Q: What does r²SCAN give for zirconium tin carbide MAX phase?
A: The superconducting temperature at other mu star (0.10) is 0.38 K and the superconducting temperature at other mu star (0.16) is 0.00 K.